MoF<sub>4</sub>* on O-precovered Mo(110), 8.0 O nm⁻², simulation cell of 1.12 nm² in the surface plane by rev-vdW-DF2 (remark: the layer rearranges into a higher form than its reference, and a lower one may exist) -> shortest bond from adsorbate Mo to surface Mo 2.58 Å, shortest bond from adsorbate F to surface Mo 2.17 Å, longest Mo-F bond length within the adsorbate 2.01 Å
oxygen vacancy near the a-SiO<sub>2</sub>/a-InGaZnO<sub>4</sub> interface (model 2), a-InGaZnO<sub>4</sub> side, 4.2 Å from interface 1, site with 3 Ga nearest neighbors by DFT-HSE06 (remark: one site in one model; shallow levels aren't counted; includes a wider rearrangement of the stack; a lower structure may be missing) -> stable charge across the gap of amorphous InGaZnO4 2 e
C [Fd-3m], Mg on C's site, charge -1, spin 1/2, about C3v symmetry, nucleus: C with 4 C at 1.52 to 1.55 Å, 2.29 Å from the atom with the most spin, mean of 3 alike by r²SCAN on HSE06 geometries -> net spin on the atom (in its Voronoi cell) 0.042 electrons
O vacancy near the interface of orthorhombic Hf<sub>0.5</sub>Zr<sub>0.5</sub>O<sub>2</sub>(100) on amorphous SiO<sub>2</sub>, 1.8 Å into the amorphous SiO2 from interface 1, total charge 0, reaction: Si-Si + a free H atom → Si• + H-Si, or a bridge of H by LC-ωPBE (remark: one path at one site in one model; an end point may not be fully relaxed; may include a change elsewhere in the stack; not checked against measurements) -> forward barrier 0.06 eV
non-crystalline InGaZnO<sub>4</sub> formed by cooling at 3 kelvin per picosecond, Ga atom (with a share of the trapped electrons; neighbours O at 1.88, 1.93 and 1.94 Å; nearest metal Zn at 2.40 Å; 1.53 Å from the defect) at an O vacancy holding one H (charge -1; as H on metal; the missing O was bonded to 2 In and 1 Zn; nearest metals Zn at 1.4 Å, Ga at 1.5 Å, In at 2.4 Å, Zn at 2.9 Å and Zn at 3.5 Å) by LAK on r²SCAN geometries (remark: such values missed their lab check; a learned potential made the glass; metals trap two of the electrons, and in HSE06 such forms are almost never as stable as charge +1) -> quadrupole coupling C_Q of ⁷¹Ga -31.9 MHz, field-gradient asymmetry η 0.43
pristine (001) facet of C54-type TiSi<sub>2</sub>, surface Si atom (bonded to 2 Si and 4 Ti, and to Si of the adsorbate; 0.1 Å above the adsorbate-free surface's top heavy atom) beside intact adsorbed Si2Cl6, adsorbed at a surface density of 0.64 × 10¹⁴ per cm² by r²SCAN ΔSCF on r²SCAN+rVV10 geometries (remark: its lab check passed, but had no case like this; the thin slab distorts; the surface is metastable, as it has a lower form; partly dissociated, with a bond stretched by over 18%; at best metastable, as a reacted form is lower; a bond of the surface opens) -> core-level Si 2p3/2 binding energy (from the Fermi level, calibrated to one measured line) 99.43 eV, core-level Si 2p3/2 binding-energy shift (relative to the substrate's own line) 0.45 eV, initial-state part of the Si 2p3/2 shift (relative to the substrate's own line) 0.54 eV, final-state (screening) part of the Si 2p3/2 shift (relative to the substrate's own line) -0.09 eV
isolated system of one neutral chlorine atom and one neutral tungsten atom, b = 0 trajectory on the lowest electronic state found, as a function of relative translational energy by scalar-relativistic Hartree-Fock (remark: not checked against measurements; lacks spin-orbit coupling, which matters here) -> distance of closest approach (at 1 eV) 1.831 Å, distance of closest approach (at 3 eV) 1.753 Å, distance of closest approach (at 10 eV) 1.586 Å, distance of closest approach (at 30 eV) 1.358 Å, distance of closest approach (at 100 eV) 1.077 Å
the hcp Ru(0001) / 4 atomic planes of W2N (fcc metal with ordered N in half of its octahedral holes)(001) / hcp Ru(0001) junction, listed from the bottom up, matched at 15:5:15 surface cells, strained by up to 2.4%, each crystal's close-packed rows turned from the last one's by 4° then 4° by RPBE (remark: the same calculation in r2SCAN missed its lab check; an idealized interface; a layer is distorted or partly rebuilt; a lower structure may exist) -> work of adhesion (between the W2N and the upper Ru) 3.56 J/m²